Within RPBE//r²SCAN+rVV10, the etch step (*Ge)2(*GeF)SiF + HF(g) → (*Ge)2SiF2 + *GeHF (HF breaking the Si-Ge dimer bond) on Si0.5Ge0.5(100)-(2×1), with one F on each dimer atom (at a site where one Si atom starts bonded to F at 1.59, Ge at 2.38, Ge at 2.39, Ge at 2.46 Å, 1.22 nm² cell) (remark: r2SCAN+rVV10 missed its lab check on barriers; one random arrangement of the alloy) is found to have an activation energy E_a, referenced to the adsorbed state of 1.25 eV, an E_TS − E_separated reactants of 1.25 eV and an activation barrier in the reverse direction of 2.17 eV.
The reaction N-H* + Ru(PhEt)(Et-chd) → N-Ru(Et-chd)(PhEt·H)* (Ru(PhEt)(Et-chd) = (1-ethyl-1,4-cyclohexadiene)(ethylbenzene)ruthenium) at a full inhibitor layer of acetic acid (bound by AcOH + NH2* → C2H3O2* + NH3; 4.3 per nm²) on amorphous Si3N4 with 4.3 NH2 and 4.3 NH per nm² (1.16 nm² cell) was studied in r²SCAN+rVV10 (remark: not checked against measurements; crowded by its periodic images; its edge-sharing tetrahedra may be unusually reactive; one patch of a glass that a learned potential made; the slab has a lower form), where its activation energy E_a referenced to the adsorbed state equals 3.27 eV.